Computed values

We ran r²SCAN+rVV10 on cubic Co$_2$MnAl(110) grown on cubic BAs(110) (remark: this method failed a lab check: work of separation) and found that its work of separation is 2.78 J/m².

We ran r²SCAN+rVV10 on cubic NiMnSb(111) grown on monoclinic MoTe$_2$(001) and found that its work of separation is 1.38 J/m², its shortest distance across is 2.51 Å and its contact potential is -0.82 eV.

When cubic ErAs(100) grown on rhombohedral MoS$_2$(0001) is calculated with r²SCAN+rVV10, the shortest distance across is 3.42 Å and the interface dipole is -0.54 eV.

When R-3m RbLuO2(0001) on F-43m LiZnP(110) is calculated with r²SCAN+rVV10, the work of separation is 0.25 J/m², the shortest distance across is 3.57 Å and the interface dipole is -1.41 eV.

When HfW2 on SiGe(110) is calculated with r²SCAN with HSE06 band edges (remark: this method failed its lab check), the electron barrier is 0.50 eV and the hole barrier is 0.53 eV.

When a Pb$_3$Co/a-ZrO$_2$ gate stack is calculated with r²SCAN with HSE06 band edges (remark: a learned potential made the glass; doubtful), the hole barrier is 3.645 eV.

When TiN/BP(001) is calculated with DFT-r2SCAN, the interface energy is 2.19 J/m².

When P4/nmm LaOF(101) on R-3m Bi2Se3(0001) is calculated with r²SCAN+rVV10, the work of separation is 0.39 J/m², the shortest distance across is 3.30 Å and the interface dipole is -0.14 eV.

When the hexagonal Hf(10$\bar{1}$0)/triclinic HfZrO$_4$(001) [baddeleyite (001)] contact is calculated with r²SCAN+rVV10 with HSE06 band edges (remark: this method failed a lab check: a barrier's change between two metals on one substrate), the electron barrier is 0.73 eV and the hole barrier is 4.64 eV.

When cubic LaRh$_2$(111) grown on orthorhombic Si$_2$N$_2$O(110) is calculated with r²SCAN+rVV10, the shortest distance across is 2.31 Å and the interface dipole is -1.96 eV.

We ran r²SCAN+rVV10 on rhombohedral Sb$_2$Te$_2$Se(0001) grown on tetragonal Sr$_4$P$_2$O(101) and found that its work of separation is 0.61 J/m², its shortest distance across is 2.53 Å and its interface dipole is 1.67 eV.

When a tetragonal CdSnAs$_2$(101)/tetragonal CdSnP$_2$(101) stack, coincidence cell 3 is calculated with r²SCAN+rVV10 (remark: not checked against measurements), the valence offset (film less substrate) is 0.32 eV and the conduction offset (film less substrate) is -0.51 eV.

When an orthorhombic Ag$_3$AsS$_4$(010)/cubic AlP(111)A stack is calculated with r²SCAN+rVV10 with HSE06 band edges, the valence offset (film less substrate) is -0.22 eV and the conduction offset (film less substrate) is -0.90 eV.

When the cubic Cu(100)/cubic CsPbF$_3$(100) contact is calculated with r²SCAN+rVV10 with HSE06 band edges (remark: this method failed a lab check: a barrier's change between two metals on one substrate), the hole barrier is 0.96 eV.

When a crystalline Ta$_3$MoC$_4$/a-HfSiO$_4$ gate stack, with 7 interfacial O atoms per nm² is calculated with DFT-r2SCAN (remark: a learned potential made the glass), the work function of the parted electrode is 5.297 eV.

We ran r²SCAN+rVV10 on In(101) on ZnO(10−10) (wurtzite structure) (remark: this method failed a lab check: a work of adhesion's change between two substrates) and found that its work of separation is 1.05 J/m², its work of adhesion (at most twice the metal's surface energy) is 1.03 J/m² and its contact angle is 0 degrees.